PBEsol on HSE06 geometries predicts that zirconium substituting for hafnium next to titanium substituting for hafnium in monoclinic HfO2 (charge -1, spin 1/2, about C1 symmetry, nucleus: Hf with 7 O at 2.07 to 2.26 Å, 3.41 Å from the atom with the most spin) (remark: hardly checked against measurements for such a metal; the isotropic part lacks core polarization) has an isotropic ¹⁷⁷Hf hyperfine coupling a of 8.48 MHz and an axial ¹⁷⁷Hf hyperfine coupling b (A∥ = a + 2b) of -0.20 MHz.